{"compound": "NbOIBr₂", "space_group": "No. 5", "method": "r²SCAN+D3(BJ)", "formation energy [eV/atom]": -1.62}
{"compound": "zincblende BeS", "method": "QSGW", "calculated smallest direct gap [eV]": 7.857}